Simulation summary

the gas-phase dissociative ionization e⁻ + GaMe3(NMe3) → GaMe3 + NMe3⁺ + 2 e⁻ was studied in ωB97M-V//ωB97X-D3(BJ) (remark: not checked against measurements), where its minimum energy thermochemically required for the reaction at 0 K equals 8.60 eV.
the process CFBrI(g) + e⁻ → CBrI(g) + F⁺(g) + 2e⁻ was studied in CCSD(T)//ωB97X-D3(BJ) (remark: not checked against measurements), where its minimum energy thermochemically required for the reaction at 0 K equals 21.49 eV.
Within PBE0-D3(BJ)//ωB97X-D3(BJ), the electron-induced dipolar dissociation of gaseous Ti(SH)$_{2}$ into Ti(SH)⁺ and SH⁻ (remark: not checked against measurements) is found to have a minimum energy thermochemically required for the reaction at 0 K of 8.21 eV.
e + SnHBr$_{2}$ → H + SnBr$_{2}$+ + 2e (dissociative ionization, gas phase) was studied in CCSD(T)//ωB97X-D3(BJ) (remark: not checked against measurements), where its minimum energy thermochemically required for the reaction at 0 K equals 10.60 eV.
Within PBE0-D3(BJ)//ωB97X-D3(BJ), the gas-phase ion-pair dissociation e⁻ + TiHCl → TiCl⁺ + H⁻ + e⁻ (remark: not checked against measurements) is found to have a minimum energy thermochemically required for the reaction at 0 K of 9.12 eV.
Within PBE0-D3(BJ)//ωB97X-D3(BJ), the gas-phase dissociative electron attachment e⁻ + GeMe3(acac) → GeMe3 + acac⁻ (acac: acetylacetonato) (remark: not checked against measurements) is found to have a minimum energy thermochemically required for the reaction at 0 K of 0.52 eV.
gas-phase NCO⁺ formation via e⁻ + SiF$_{2}$(NCO) → SiF$_{2}$ + NCO⁺ + 2e⁻ was studied in ωB97M-V//ωB97X-D3(BJ) (remark: not checked against measurements), where its minimum energy thermochemically required for the reaction at 0 K equals 14.43 eV.
the gas-phase dissociative ionization e⁻ + Ti(OtBu)2 → Ti(OtBu) + OtBu⁺ (rearranged) + 2 e⁻ was studied in B2GP-PLYP-D3(BJ)//ωB97X-D3(BJ) (remark: not checked against measurements; a ground state's spin is unsure; spin-contaminated), where its minimum energy thermochemically required for the reaction at 0 K equals 11.10 eV.
Within PBE0-D3(BJ)//ωB97X-D3(BJ), the gas-phase dissociative ionization e⁻ + IrMe(CO) → Ir(CO) + CH3⁺ + 2 e⁻ (remark: not checked against measurements) is found to have a minimum energy thermochemically required for the reaction at 0 K of 12.37 eV.
Within B2GP-PLYP-D3(BJ)//ωB97X-D3(BJ), the gas-phase dissociative ionization e⁻ + InMe2(StBu) → InMe(StBu)⁺ + CH3 + 2 e⁻ (remark: not checked against measurements) is found to have a minimum energy thermochemically required for the reaction at 0 K of 8.62 eV.
the gas-phase ion-pair formation e⁻ + TiCl3(NMe2) → TiCl3⁻ + NMe2⁺ + e⁻ was studied in ωB97M-V//ωB97X-D3(BJ) (remark: not checked against measurements; a ground state's spin is unsure; the ion is taken intact, though it has a lower isomer), where its minimum energy thermochemically required for the reaction at 0 K equals 9.53 eV.
Within r2SCAN-D4//ωB97X-D3(BJ), the gas-phase ion-pair formation e⁻ + GaMe(NEt2) → Ga(NEt2)⁺ + CH3⁻ + e⁻ (remark: not checked against measurements) is found to have a minimum energy thermochemically required for the reaction at 0 K of 8.35 eV.
the gas-phase dissociative ionization e⁻ + NCO → CN + O⁺ + 2 e⁻ (parent molecule: the neutral radical of the isocyanato ligand) was studied in r2SCAN-D4//ωB97X-D3(BJ) (remark: not checked against measurements), where its minimum energy thermochemically required for the reaction at 0 K equals 19.90 eV.
the gas-phase ion-pair dissociation e⁻ + HSO$_{2}$ → SO$_{2}$⁺ + H⁻ + e⁻ was studied in B2GP-PLYP-D3(BJ)//ωB97X-D3(BJ) (remark: not checked against measurements), where its minimum energy thermochemically required for the reaction at 0 K equals 12.43 eV.
Within B2GP-PLYP-D3(BJ)//ωB97X-D3(BJ), the gas-phase DEA reaction SeI$_{4}$ + e⁻ → SeI$_{3}$⁻ + I (remark: not checked against measurements) is found to have a minimum energy thermochemically required for the reaction at 0 K of -3.07 eV.
Within CCSD(T)//ωB97X-D3(BJ), the gas-phase ion-pair dissociation e⁻ + CHF$_{2}$I → CHF$_{2}$⁺ + I⁻ + e⁻ (remark: not checked against measurements) is found to have a minimum energy thermochemically required for the reaction at 0 K of 7.93 eV.
the gas-phase dissociative ionization e⁻ + ZrCl3(dmp) → ZrCl2(dmp) + Cl⁺ + 2 e⁻ (dmp: 3-dimethylaminopropyl) was studied in ωB97M-V//ωB97X-D3(BJ) (remark: not checked against measurements), where its minimum energy thermochemically required for the reaction at 0 K equals 17.89 eV.
the gas-phase dissociative ionization e⁻ + MgH(iPr) → MgH + iPr⁺ + 2 e⁻ was studied in r2SCAN-D4//ωB97X-D3(BJ) (remark: not checked against measurements), where its minimum energy thermochemically required for the reaction at 0 K equals 9.25 eV.
Within CCSD(T)//ωB97X-D3(BJ), the gas-phase dissociative electron attachment e⁻ + AlHEt2 → AlHEt + C2H5⁻ (remark: not checked against measurements) is found to have a minimum energy thermochemically required for the reaction at 0 K of 3.49 eV.
the ionizing electron–molecule collision e + Pt(OAc) → OAc + Pt⁺ + 2e in the gas phase was studied in B2GP-PLYP-D3(BJ)//ωB97X-D3(BJ) (remark: not checked against measurements; includes a large, rough spin-orbit shift), where its minimum energy thermochemically required for the reaction at 0 K equals 11.84 eV.
Within ωB97M-V//ωB97X-D3(BJ), the gas-phase ion-pair formation e⁻ + RuMeF → RuMe⁺ + F⁻ + e⁻ (remark: not checked against measurements; a ground state's spin is unsure) is found to have a minimum energy thermochemically required for the reaction at 0 K of 8.71 eV.
the gas-phase dissociative ionization e⁻ + SnH(SiH3) → Sn(SiH3) + H⁺ + 2 e⁻ was studied in PBE0-D3(BJ)//ωB97X-D3(BJ) (remark: not checked against measurements), where its minimum energy thermochemically required for the reaction at 0 K equals 16.10 eV.
the gas-phase dissociative electron attachment e⁻ + AsH2(NHMe) → AsH(NHMe) + H⁻ was studied in r2SCAN-D4//ωB97X-D3(BJ) (remark: not checked against measurements), where its minimum energy thermochemically required for the reaction at 0 K equals 2.11 eV.
the reaction Ru(OAc)$_{3}$(g) + e⁻ → Ru(OAc)$_{2}$⁺(g) + OAc(g) + 2e⁻ was studied in r2SCAN-D4//ωB97X-D3(BJ) (remark: not checked against measurements), where its minimum energy thermochemically required for the reaction at 0 K equals 10.89 eV.
the gas-phase dissociative electron attachment e⁻ + HfCl4(NH3) → HfCl3(NH3) + Cl⁻ was studied in CCSD(T)//ωB97X-D3(BJ) (remark: not checked against measurements), where its minimum energy thermochemically required for the reaction at 0 K equals 1.65 eV.
Within PBE0-D3(BJ)//ωB97X-D3(BJ), the gas-phase dissociative electron attachment e⁻ + HfCp2(OH)2 → HfCp2(OH) + OH⁻ (remark: not checked against measurements) is found to have a minimum energy thermochemically required for the reaction at 0 K of 3.08 eV.
the gas-phase ion-pair formation e⁻ + TiCp(OH)3 → Ti(OH)3⁺ + Cp⁻ + e⁻ was studied in ωB97M-V//ωB97X-D3(BJ) (remark: not checked against measurements), where its minimum energy thermochemically required for the reaction at 0 K equals 8.46 eV.
the gas-phase dissociative ionization e⁻ + GaMe(NEt2) → Ga(NEt2)⁺ + CH3 + 2 e⁻ was studied in B2GP-PLYP-D3(BJ)//ωB97X-D3(BJ) (remark: not checked against measurements), where its minimum energy thermochemically required for the reaction at 0 K equals 8.31 eV.
the gas-phase dissociative electron attachment e⁻ + Hf(NEtMe)2 → Hf(NEtMe) + NEtMe⁻ was studied in ωB97M-V//ωB97X-D3(BJ) (remark: not checked against measurements), where its minimum energy thermochemically required for the reaction at 0 K equals 3.21 eV.
Within PBE0-D3(BJ)//ωB97X-D3(BJ), the gas-phase ion-pair formation e⁻ + Sc(OMe)2 → Sc(OMe)⁺ + OCH3⁻ + e⁻ (remark: not checked against measurements) is found to have a minimum energy thermochemically required for the reaction at 0 K of 9.24 eV.
Within PBE0-D3(BJ)//ωB97X-D3(BJ), the gas-phase dissociative ionization e⁻ + GaMe2(NHMe) → GaMe2⁺ + NHMe + 2 e⁻ (remark: not checked against measurements) is found to have a minimum energy thermochemically required for the reaction at 0 K of 9.43 eV.
the gas-phase ion-pair formation e⁻ + Rh(thd)(CO) → Rh(CO)⁺ + thd⁻ + e⁻ (thd: 2,2,6,6-tetramethyl-3,5-heptanedionato) was studied in B2GP-PLYP-D3(BJ)//ωB97X-D3(BJ) (remark: not checked against measurements), where its minimum energy thermochemically required for the reaction at 0 K equals 8.70 eV.